crystal  system  theory  shortest distance from the molecule's Cl to the surface's Mo [Å]  shortest distance from the molecule's Mo to the surface's Mo [Å]  height of the precursor's Mo above the undisturbed layer's top heavy atom [Å]  net Bader charge of the adsorbed molecule [e]
bare Mo(110)  MoCl5 adsorbed on a full inhibitor layer of benzenethiol (bound by PhSH → C6H5S* + ½ H2; 2.0 per nm²), less one molecule per cell,, 1.54 nm² cell  r2SCAN+rVV10  2.50  2.55  -0.1  -1.99